DFT results

Formula	System	Functional	Remark	Energy of the transition state relative to the gas-phase reactant [eV]
bond cleavage in CH₃CH₂I* yielding CH₂CH₂I* and H* on the (110) facet of Mo after preadsorption of 2.3 C5H4Et per nm²	slab cell with a surface area of 1.75 nm²	RPBE//rev-vdW-DF2	the path may rise further; any barrier to entering the layer is left out; only an estimate, as no saddle converged; a reactant or product has no intact minimum; further bonds break past the saddle	1.06
the reaction Ir(C2H4)2(Cp)* → Ir(C2H4)2* + (Cp)* on Ir(111) precovered with 7.4 O per nm²	1.61 nm² cell	RPBE//rev-vdW-DF2	the barrier may be far too high, as the path may not begin at the reactant's lowest pose; any barrier to entering the layer is left out; DFT didn't follow the whole path	1.86
Co(CH₂CHCH₂)(CO)₃* dissociation into Co(CH₂CHCH₂)(CO)₂* and CO* on the Co/Si-terminated CoSi₂(110) surface	-	rev-vdW-DF2	this method missed its lab check; DFT didn't follow the whole path	-0.39
reaction Rh(Me-amd)(CO)2* → Rh(CO)2* + Me-amd* on Rh(111) precovered with 7.6 CO per nm²	1.57 nm² cell, Me-amd: N,N'-dimethylacetamidinate	rev-vdW-DF2	this method missed its lab check on clean surfaces' barriers; any barrier to entering the layer is left out	-2.21
cleavage of Si₃H₈* into SiH₃SiHSiH₃* and H* on the (111) face of Ni/Si-terminated NiSi predosed with 1.9 acac per square nanometre	1.54 nm² cell, acac: acetylacetonate	rev-vdW-DF2	this method missed its lab check on clean surfaces' barriers; any barrier to entering the layer is left out	-0.51
SiH₃N(CH₃)₂* → SiH₂N(CH₃)₂* + H* on Ta-precovered, Si-terminated TaSi₂(101̄2) (17.7 Ta/nm²)	slab cell with a surface area of 1.53 nm²	r2SCAN+rVV10//rev-vdW-DF2	the same calculation in rev-vdW-DF2 missed its lab check on clean surfaces' barriers; the layer has a lower arrangement that the search missed	-3.86
reaction Ru(acac)2(CO)2* → Ru(acac)2(CO)* + CO* on Ru(10-15) precovered with 4.1 CH3 per nm²	1.69 nm² cell, acac: acetylacetonate	rev-vdW-DF2	this method missed its lab check on clean surfaces' barriers; any barrier to entering the layer is left out	-2.32
the reaction Ni(CH2CHCH2)(Cp)* → Ni(Cp)* + CH2CHCH2* on Si-terminated NiSi2(111) precovered with 5.2 I per nm²	1.15 nm² cell	RPBE//rev-vdW-DF2	any barrier to entering the layer is left out	1.11